Simulation summary

According to r²SCAN, an N dangling bond (backed by two Al and one Ga) with added H near the interface of SiO2 on the polar faces of Al0.25Ga0.75N (1.0 Å deep in Al<sub>0.25</sub>Ga<sub>0.75</sub>N, interface 2, N-face (000-1) Al<sub>0.25</sub>Ga<sub>0.75</sub>N/SiO<sub>2</sub>) (remark: one site in one model; shallow levels aren't counted; a lower structure may be missing) has a stable charge across the gap of Al0.25Ga0.75N of 0.00 e. According to RPBE//rev-vdW-DF2, CH<sub>2</sub>CC adsorbed on CoAl(110) exposing both Al and Co atoms (remark: the same calculation in rev-vdW-DF2 missed its lab check) has a formation energy (against CH4(g) and H2(g)) of 4.43 eV. At the LAK level, LiPtAl<sub>2</sub> [Fm-3m] (relaxed using the r2SCAN functional) shows a ballistic conductance per area (across the (001) plane) of 0.680 ×10¹⁵ S/m², a ballistic conductance per area (across the (110) plane) of 0.688 ×10¹⁵ S/m² and a ballistic conductance per area (across the (111) plane) of 0.722 ×10¹⁵ S/m². At the r2SCAN+rVV10 level, Mo(CO)6 adsorbed on Si(110), with one H on each top Si atom (coverage 0.80 per nm², intact) (remark: not checked against measurements) shows an adsorption energy (negative if bound) of -0.33 eV. At the r²SCAN level, W migration by the interstitial mechanism in TiN [Fm-3m] shows a Bader charge of W (in the lowest state) of 0.81 e, a magnetic moment of W (in the lowest state) of 0.0 μB, a relaxation volume (in the lowest state) of 26.7 Å³, a shortest W-N distance (in the lowest state) of 1.94 Å and a shortest W-Ti distance (in the lowest state) of 2.16 Å. At the HISS level, vacant O site near the boundary between non-crystalline HfO<sub>2</sub> and non-crystalline InGaZn<sub>4</sub>O<sub>7</sub> (1.8 Å into the amorphous HfO2 from interface 2, total charge +1, reaction: H in the O vacancy → the vacancy + H on a nearby anion) (remark: one path at one site in one model; the products have a lower arrangement; not checked against measurements) shows a reaction energy (final less initial state) of -0.35 eV. According to r2SCAN+rVV10, wz-GaN with a cation-site Y concentration of 8.33% ((0001) film biaxially strained by -1%, one Ga<sub>44</sub>Y<sub>4</sub>N<sub>48</sub> SQS, P reversal in 48 f.u., lowest path found, path unconstrained) has a volume per cation site (at the transition state) of 23.74 Å³, a c/a ratio (at the transition state) of 1.674 and a calculated band gap (at the transition state) of 2.26 eV. At the optB88-vdW//rev-vdW-DF2 level, RhCl(CO)* → Rh(CO)* + Cl* on Rh(211) (remark: this method puts whole depositions too far uphill) shows a reaction energy (each species adsorbed separately) of -0.15 eV. At the rev-vdW-DF2 level, Si<sub>3</sub>H<sub>8</sub>(ads) → SiH<sub>3</sub>SiHSiH<sub>3</sub>(ads) + H(ads) on Ni-terminated δ-Ni<sub>2</sub>Si(100) (axes b < a < c) (remark: not checked against measurements; an adsorbate has partly split; a bond is so stretched that an adsorbate may be little more than its pieces) shows a reaction energy (each species adsorbed separately) of -0.78 eV. At the HSE06 level, wurtzite-structure GaN with 12.5% anion-site occupancy by oxygen and 4.17% charge-compensating metal-site vacancies (fully relaxed Ga<sub>46</sub>N<sub>42</sub>O<sub>6</sub> supercell) (remark: this method missed its lab check) shows a calculated band gap (counting any defect levels) of 2.62 eV. At the HISS level, H_i in a-In-Ga-Zn-O (In:Ga:Zn = 1:3:2) (32 sampled electron trap sites, E<sub>F</sub> at the CBM) (remark: a learned potential made the glass) shows a share of sites whose stable charge is +1 of 75 % and a share of sites whose stable charge is -1 of 25 %. According to HSE06, wurtzite-structure GaN containing 4.17 at.% calcium and 2.08 at.% niobium relative to total cations (σ = 0, single SQS configuration, Ga<sub>45</sub>Ca<sub>2</sub>NbN<sub>48</sub>) (remark: not checked against measurements) has a static permittivity perpendicular to c (at fixed strain) of 9.73 and a static permittivity along c (at fixed strain) of 10.95.